- Pt₃IrSi₄ (space group Pm, no. 6), nickel atom occupying an iridium lattice site, substituted fraction x = 1/4: r2SCAN (remark: doubtful: it includes the strain energy of another functional's geometry) ΔE_sub 0.7 eV
- NbSiC2 (space group P63mc), Ga substituting for Nb, 1 in 8: LDA ΔE_sub 0.4 eV
- Ge₃Si (space group Pmn2₁, no. 31), boron atom occupying a silicon lattice site, substituted fraction x = 1/8: PET-OMAD-S (machine-learned potential) ΔE_sub 0.6 eV
- Sn₃GeO₈ (space group Immm, no. 71), gallium atom occupying a tin lattice site (site 2 of 2), substituted fraction x = 1/6: SevenNet-l3i5+D3(BJ) (machine-learned potential) ΔE_sub 1.5 eV
- InSc₂N₃ (space group P3̄m1, no. 164), magnesium atom occupying an indium lattice site, +3% biaxial strain in the (0001) plane (cubic {111}), 1 in 4 substituted: PET-OMat-S (machine-learned potential) ΔE_sub -1.5 eV
- beta-MoSi2 (space group P6222), Ta substituting for Mo, 1 in 9: r2SCAN (remark: doubtful: it includes the strain energy of another functional's geometry) ΔE_sub 0.1 eV
- wurtzstannite copper cadmium germanium sulfide, phosphorus atom occupying a sulfur lattice site (site 2 of 3), substituted fraction x = 1/16: PET-OMat-S (machine-learned potential) ΔE_sub 1.0 eV
- strontium titanium trioxide (space group P4/mmm, no. 123), bismuth atom occupying a titanium lattice site, doped at 1 in 8, biaxially strained by -0.75% in the (001) plane: PBEsol ΔE_sub 9.3 eV
- Ti₃HfSi₈ (space group C2, no. 5), gallium atom occupying a silicon lattice site (next to 2 Si and 4 Ti), substituted fraction x = 1/24: PBEsol ΔE_sub 0.1 eV
- MgLi₂ (space group Cmcm, no. 63), tin atom occupying a magnesium lattice site, substituted fraction x = 1/12: PBE ΔE_sub -1.4 eV
- rutile germanium(IV) oxide (space group P4₂/mnm, no. 136), chlorine atom occupying an oxygen lattice site, substituted fraction x = 1/16: r2SCAN+rVV10 (remark: doubtful: it includes the strain energy of another functional's geometry) ΔE_sub 5.7 eV
- SnPb₂Br₂I₄ (space group P3m1, no. 156), chlorine atom occupying a bromine lattice site (next to 3 Pb), substituted fraction x = 1/8: PET-OMat-S+D3(BJ) (machine-learned potential) ΔE_sub -0.3 eV
- SnPbSSe (space group R3m, no. 160), bismuth atom occupying a lead lattice site, substituted fraction x = 1/7: vdW-DF2 (remark: doubtful: it includes the strain energy of another functional's geometry) ΔE_sub 1.4 eV
- SnZnPd₄Li₂ (space group R3̄m, no. 166), silver atom occupying a zinc lattice site, substituted fraction x = 1/4: PBEsol ΔE_sub 1.1 eV
- Ti2HfCN2 (space group P-3m1), Mo substituting for Ti, 1 in 8: LDA ΔE_sub 2.2 eV
- BeNaAs (space group P6₃/mmc, no. 194), iron atom occupying a beryllium lattice site, substituted fraction x = 1/8: MACE-MPA-0 (machine-learned potential) ΔE_sub 1.7 eV
- Al₂CuRh (space group P4/mmm, no. 123), mercury atom occupying an aluminum lattice site, substituted fraction x = 1/16: WC (remark: doubtful: it includes the strain energy of another functional's geometry) ΔE_sub 0.7 eV
- Sn₅Li₂ (space group P4/mbm, no. 127), indium atom occupying a lithium lattice site, substituted fraction x = 1/8: PBE (remark: doubtful: it includes the strain energy of another functional's geometry) ΔE_sub 1.2 eV
- Cu₃InO₂ (space group R3̄m, no. 166), fluorine atom occupying an oxygen lattice site, substituted fraction x = 1/8: PBE (remark: doubtful: it includes the strain energy of another functional's geometry) ΔE_sub -0.5 eV
- AlGaIn₂Sb₄ (space group P4̄m2, no. 115), silicon atom occupying a gallium lattice site, substituted fraction x = 1/4: TPSS (remark: doubtful: it includes the strain energy of another functional's geometry) ΔE_sub 1.2 eV
- PtNiSi (space group Imm2), Co substituting for Ni, under +3% of biaxial strain in the (110) plane, 1 in 8: MACE-MPA-0 (machine-learned potential) ΔE_sub 0.3 eV
- Al₂CuAg (space group P4mm, no. 99), lithium atom occupying a silver lattice site, substituted fraction x = 1/8: PET-OMat-S (machine-learned potential) ΔE_sub -0.5 eV
- Ga₂In₂SSe₃ (space group P3m1, no. 156), chlorine atom occupying a sulfur lattice site, substituted fraction x = 1/4: PBE+D3(BJ) ΔE_sub 0.6 eV
- Al₆TiPt₂ (space group C2/m, no. 12), zinc atom occupying an aluminum lattice site (4-fold site), substituted fraction x = 1/24: PET-MAD-S 1.6 (machine-learned potential) ΔE_sub 0.9 eV